Computed values

Q: What does transition-state theory on r2SCAN+rVV10 give for the reaction TiBr4 → TiBr3* + Br* at a full inhibitor layer of aniline (bound by aniline → C6H6N* + ½ H2; 1.9 per nm²) on bare Ru(0001) surface (1.57 nm² cell, gas at 10 Pa) (remark: not checked against measurements; from a constrained structure, not a true saddle; with estimated vibrations)?
A: The decadic logarithm of the reverse reaction rate constant, k in s⁻¹, at 400 °C is 11.4 and the log10 of the reactive sticking coefficient at 400 °C is 0.0.

Task: estimate the transition-state theory on r2SCAN+rVV10 result for the reaction [C4H9O3P]H* + Ru(EtCp)2 → [C4H9O3P]Ru(EtCp)* + EtCpH (Ru(EtCp)2 = bis(ethylcyclopentadienyl)ruthenium) at a full inhibitor layer of butylphosphonic acid (bound by BuPO3H2 + OH* → PC4H10O3* + H2O; 3.4 per nm²) on amorphous MoO3 with 4.1 × 10¹⁴ OH/cm² (model of Mo native oxide) (1.46 nm² cell, gas at 10 Pa) (remark: not checked against measurements; a structure isn't fully relaxed; its electronic state is in doubt; may be too low, as electrons probably enter the slab's coarsely sampled conduction band; one patch of a glass that a learned potential made; with estimated vibrations).
Answer: decadic logarithm of the reverse reaction rate constant, k in s⁻¹, at 250 °C 3.2, Arrhenius-form activation energy for release of the gaseous product from the surface at 250 °C 1.56 eV, log10 of the pre-exponential factor for product desorption in s⁻¹ at 250 °C 18.3 and log10 of the desorption rate constant of the gaseous product in s⁻¹ at 250 °C 3.3

Q: What does transition-state theory on ωB97M-V//r2SCAN+rVV10 give for the reaction HfCl4 → HfCl3* + Cl* at a full inhibitor layer of benzotriazole (bound by benzotriazole + OH* → C6H4N3* + H2O; 4.2 per nm²), less one molecule per cell, on OH-terminated amorphous HfO2 (6.7 OH nm⁻²) (1.19 nm² cell, gas at 10 Pa) (remark: not checked against measurements; from a constrained structure, not a true saddle; one patch of a glass that a learned potential made; other bonds change too; the top may be a constrained point on the way into the layer; with estimated vibrations)?
A: The decadic logarithm of the reverse reaction rate constant, k in s⁻¹, at 250 °C is 1.8.

Task: estimate the transition-state theory on HSE06-D3(BJ)//r2SCAN+rVV10 result for the reaction MoCl5 → MoCl4* + Cl* at a full inhibitor layer of butylphosphonic acid (bound by BuPO3H2 → PC4H10O3* + H*; 2.8 per nm²), less one molecule per cell, on wurtzite CoO(0001) with 5.7 bridging OH per nm² (a model of cobalt's native oxide) (1.40 nm² cell, gas at 10 Pa) (remark: not checked against measurements; a surface atom is drawn up, over an unknown barrier; from a constrained structure, not a true saddle; in the adsorbed product the ligand only bridges to the surface; its electronic state is in doubt; with estimated vibrations).
Answer: decadic logarithm of the reverse reaction rate constant, k in s⁻¹, at 400 °C 4.3

Q: What does transition-state theory on r2SCAN+rVV10 give for the reaction Ru(dmbd)(CO)3 → C9H9O3Ru* + H* (by C-H scission, on the surface's metal atoms; Ru(dmbd)(CO)3 = tricarbonyl(2,3-dimethylbutadiene)ruthenium) on bare c-TaN(100) (distorted) (1.54 nm² cell, gas at 10 Pa) (remark: this method missed its lab check on sticking probabilities; a structure isn't fully relaxed; other bonds change too; the ideal slab's distortion is peculiar to this cell; with estimated vibrations)?
A: The decadic logarithm of the reverse reaction rate constant, k in s⁻¹, at 250 °C is 4.3 and the log10 of the reactive sticking coefficient at 250 °C is 0.0.

Task: estimate the transition-state theory on r2SCAN+rVV10 result for the reaction C3H7O* → C3H7* + O* at a full inhibitor layer of isopropanol (bound by iPrOH → C3H7O* + ½ H2; 4.0 per nm²) on bare W(110) surface (1.48 nm² cell) (remark: this method missed its lab check on layers' densities and losses; a higher saddle may lie on the way; an unconfirmed saddle; an upper limit; its electronic state is in doubt; the products may lie far above their lowest places; with estimated vibrations).
Answer: decadic logarithm of the reverse reaction rate constant, k in s⁻¹, at 250 °C -0.6

Task: estimate the transition-state theory on ωB97M-V//r2SCAN+rVV10 result for the reaction O-H* + MoO2(acac)2 → O-MoO2(acac)* + Hacac (MoO2(acac)2 = bis(acetylacetonato)dioxomolybdenum) at a full inhibitor layer of acetylacetone (enol) (bound by Hacac + OH* → C5H7O2* + H2O; 3.6 per nm²), less one molecule per cell, on OH-terminated amorphous Al2O3 (7.2 OH nm⁻²) (1.11 nm² cell, gas at 10 Pa) (remark: not checked against measurements; from a constrained structure, not a true saddle; one patch of a glass that a learned potential made; the inhibitors move aside, over an unknown barrier; the slab has a lower form; the top may be a constrained point on the way into the layer; with estimated vibrations).
Answer: decadic logarithm of the reverse reaction rate constant, k in s⁻¹, at 250 °C 7.7 and log10 of the reactive sticking coefficient at 250 °C -8.1

Q: What does transition-state theory on optB88-vdW//r2SCAN+rVV10 give for the reaction Hf(NMe2)4 → C8H23HfN4* + H* (by C-H scission; Hf(NMe2)4 = tetrakis(dimethylamido)hafnium) at a full inhibitor layer of butanoic acid (bound by nPrCOOH → C4H7O2* + ½ H2; 6.1 per nm²), less one molecule per cell, on bare Cu(111) surface (1.48 nm² cell, gas at 10 Pa) (remark: not checked against measurements; a product has no bond to the surface, and might desorb; an unconfirmed saddle; the inhibitors move aside, over an unknown barrier; with estimated vibrations)?
A: The decadic logarithm of the reverse reaction rate constant, k in s⁻¹, at 250 °C is 3.2.

Task: estimate the transition-state theory on rev-vdW-DF2//r2SCAN+rVV10 result for the reaction NH2* + HexSH → C6H13S* + NH3 (HexSH = hexanethiol) on amorphous Si3N4 with 4.3 NH2 and 4.3 NH per nm² (1.16 nm² cell, gas at 10 Pa) (remark: this method missed its lab check on sticking probabilities; its edge-sharing tetrahedra may be unusually reactive; one patch of a glass that a learned potential made; the slab has a lower form).
Answer: decadic logarithm of the reverse reaction rate constant, k in s⁻¹, at 250 °C 1.2

Q: What does transition-state theory on ωB97M-V//r2SCAN+rVV10 give for the reaction O-H* + Ru(cymene)(chd) → O-Ru(cymene)(chd·H)* (Ru(cymene)(chd) = (1,3-cyclohexadiene)(p-cymene)ruthenium) on OH-terminated amorphous Ta2O5 (4.7 OH nm⁻²) (1.27 nm² cell, gas at 10 Pa) (remark: r2SCAN+rVV10 missed its lab check on sticking probabilities; a lower path may exist; one patch of a glass that a learned potential made; other bonds change too; the slab has a lower form)?
A: The decadic logarithm of the reverse reaction rate constant, k in s⁻¹, at 250 °C is 9.0.

Task: estimate the transition-state theory on r2SCAN+rVV10 result for the reaction [C4H9S]* + GaCl3 → Cl* + [C4H9S]GaCl2 at a full inhibitor layer of butanethiol (bound by BuSH → C4H9S* + ½ H2; 5.6 per nm²) on bare TiN(100) (1.78 nm² cell, gas at 10 Pa) (remark: not checked against measurements; from a constrained structure, not a true saddle; in the adsorbed product the ligand only bridges to the surface; other bonds change too; the reference layer relaxed to a lower form; the top may be a constrained point on the way into the layer; with estimated vibrations).
Answer: decadic logarithm of the reverse reaction rate constant, k in s⁻¹, at 250 °C -2.1

Q: What does transition-state theory on rev-vdW-DF2//r2SCAN+rVV10 give for the reaction Ru(cymene)(chd) → Ru(chd)* + cymene* (Ru(cymene)(chd) = (1,3-cyclohexadiene)(p-cymene)ruthenium) on bare Pt(111) surface (1.07 nm² cell, gas at 10 Pa) (remark: this method missed its lab check on sticking probabilities; from a constrained structure, not a true saddle; its electronic state is in doubt; with estimated vibrations)?
A: The decadic logarithm of the reverse reaction rate constant, k in s⁻¹, at 250 °C is 5.0.

Task: estimate the transition-state theory on optB88-vdW//r2SCAN+rVV10 result for the reaction MoCl5 → MoCl4* + Cl* at a full inhibitor layer of butanethiol (bound by BuSH → C4H9S* + H*; 3.6 per nm²) on bare CoSi2(111), ending in a Si-Co-Si trilayer (1.10 nm² cell, gas at 10 Pa) (remark: not checked against measurements; a product has no bond to the surface, and might desorb; each molecule is taken to wait as the bound ion; from a constrained structure, not a true saddle; with estimated vibrations).
Answer: decadic logarithm of the reverse reaction rate constant, k in s⁻¹, at 400 °C 11.4

Q: What does transition-state theory on HSE06-D3(BJ)//r2SCAN+rVV10 give for the reaction MoOCl4 → MoCl4* + O* on hydrogen-passivated Si0.5Ge0.5(100)-(2×1) surface with a single H on every dimer atom (1.22 nm² cell, gas at 10 Pa) (remark: r2SCAN+rVV10 missed its lab check on sticking probabilities; a higher saddle may lie on the way; one random arrangement of the alloy; other bonds change too; with estimated vibrations)?
A: The decadic logarithm of the reverse reaction rate constant, k in s⁻¹, at 250 °C is -5.8.

Task: estimate the transition-state theory on optB88-vdW//r2SCAN+rVV10 result for the reaction O-H* + HfCp(NMe2)3 → O-Hf(C5H5)(NMe2)2* + HNMe2 (HfCp(NMe2)3 = (cyclopentadienyl)tris(dimethylamido)hafnium) on (0001) facet of wurtzite-type ZnO bearing 5.6 bridging hydroxyl (OH) groups per square nanometer (1.08 nm² cell, gas at 10 Pa) (remark: r2SCAN+rVV10 missed its lab check on sticking probabilities; a lower path may exist; a lower, reacted state exists; other bonds change too; the polar slab has an unscreened field).
Answer: decadic logarithm of the reverse reaction rate constant, k in s⁻¹, at 250 °C 8.3 and log10 of the reactive sticking coefficient at 250 °C 0.0

Q: What does transition-state theory on r2SCAN+rVV10 give for the reaction [C4H9S]* + Hf(NMe2)4 → NMe2* + [C4H9S]Hf(NMe2)3 (Hf(NMe2)4 = tetrakis(dimethylamido)hafnium) at a full inhibitor layer of butanethiol (bound by BuSH → C4H9S* + H*; 4.4 per nm²), less one molecule per cell, on bare NiSi(010), in the setting Pnma, whose b is the shortest axis (1.13 nm² cell, gas at 10 Pa) (remark: not checked against measurements; from a constrained structure, not a true saddle; other bonds change too; the reference layer relaxed to a lower form; the slab has a lower form; with estimated vibrations)?
A: The decadic logarithm of the reverse reaction rate constant, k in s⁻¹, at 250 °C is -7.1.